Calculations on an Ag substitutional on Zn (Ag_Zn) in MgZnO2 (Pmn2_1) (1 in 8) with GGA-PBEsol yield a lattice constant a of 3.257 Å, a lattice parameter b of 5.530 Å, a c-axis lattice parameter of 5.587 Å, a mean dopant-site bond length (CN = 4) of 2.202 Å and a lattice volume change on a per-atom basis of 1.873 %.

Calculations on a Cl substitutional on O (Cl_O) in sinoite (Si2N2O) (1 in 6) with LDA yield a lattice constant a of 9.217 Å, a lattice parameter b of 5.496 Å, a c-axis lattice parameter of 4.840 Å, a mean dopant-site bond length (CN = 2) of 2.205 Å and a lattice volume change on a per-atom basis of 3.651 %.

With MACE-MPA-0 (machine-learned potential), we obtain for a neutral Sn-on-Ge antisite (site 5 of 6) in SnSi5Ge6 (Cm) (36-atom cell, from the pure elements) a formation enthalpy of 0.3 eV.

Calculations on a sheet of GaAlTe2 (P3m1) (1 layer) with r²SCAN+D3(BJ) (remark: doubtful) yield an electron affinity χ of 3.2 eV.